Computed values

According to r2SCAN, aurihydrargyrumite (Hg5Au6) has a magnetic moment per atom of 0.00 μB per atom.